Simulation summary

compound	case	method	remark	ρ(300 K) [micro-ohm cm]	measured
rock salt TaC	uniaxial [001] strain of +3.6%, laterally clamped	PBEsol	doubtful	20.8	unstrained TaC (cubic (A1), Fm-3m): resistivity 25 μΩ cm